Computed values

Within r2SCAN+D3(BJ), a free-standing 2D crystal of titanium molybdenum selenide TiMoSe₄ (Cm, #8) (1 layer) is found to have a cleavage energy of 0.46 J m-2.
Within rVV10, a free-standing 2D crystal of iron nickel telluride FeNiTe (P3̄m1, #164) (1 layer) is found to have a cleavage energy of 0.52 J m-2.
A sheet of BiInSb2Te6 (Pm) (1 layer) was studied in SevenNet-0+D3(BJ) (machine-learned potential), where its cleavage energy equals 0.44 J m-2.
A free-standing 2D crystal of As₅P (Aem2, #39) (2 layers) was studied in PET-MAD-S 1.6+D3(BJ) (machine-learned potential), where its cleavage energy equals 0.51 J m-2.
Within rVV10, a free-standing 2D crystal of ScSbSe₂Te (Cm, #8) (2 layers) is found to have a cleavage energy of 0.47 J m-2.
A free-standing 2D crystal of Bi₂Cu₂O₂SSe (P4mm, #99) (2 layers) was studied in r2SCAN+rVV10, where its cleavage energy equals 2.49 J m-2.
A free-standing 2D crystal of titanium disulfide (C2/m, #12) (2 layers) was studied in rVV10, where its cleavage energy equals 0.45 J m-2.
Within HSE06+D3, a free-standing 2D crystal of ordered HfSe₁.₅Te₀.₅ (Pm, #6) (2 layers) is found to have a cleavage energy of 0.26 J m-2.